We ran PBEsol on orthorhombic CrRu5 [Cmmm] and found that its Θ_D (elastic) is 542.4 K.

When LiLaYC3O9F [P3m1] is calculated with SevenNet-l3i5 (machine-learned potential), the Θ_D (elastic) is 441.1 K.

When BaMo2O4 [Cmcm] is calculated with PET-OMat-S (machine-learned potential) (remark: doubtful: it relaxed to a cell whose proportions differ from the given one's by over 8%), the Θ_D (elastic) is 412.9 K.

When δ-WN [P-6m2] is calculated with PBEsol, the Θ_D (elastic) is 513.5 K.

We ran r2SCAN on rhombohedral GaAlS3 [R3c] and found that its Θ_D (elastic) is 457.7 K.

We ran PBEsol on orthorhombic MgZn3STe3 [Pmm2] and found that its Θ_D (elastic) is 228.8 K.

In the lab, GaN (P63mc) shows a Debye temperature of 600 K (wurtzite). When GaN is calculated with PBEsol, the Θ_D (elastic) is 618.1 K.

When orthorhombic Ti2PtRuSi2 [Pmn21] is calculated with PBEsol, the Θ_D (elastic) is 457.2 K.

When monoclinic ordered In0.5Ga0.5Sb [Cm] is calculated with MACE-MPA-0 (machine-learned potential), the Θ_D (elastic) is 208.4 K.

When trigonal KRhO2 [P-3m1] is calculated with PBEsol, the Θ_D (elastic) is 451.3 K.

When tetragonal Zr2WIn [P4/mmm] is calculated with r2SCAN, the Θ_D (elastic) is 284.3 K.

When triclinic Sb2OSeS [P1] is calculated with PBEsol, the Θ_D (elastic) is 182.8 K.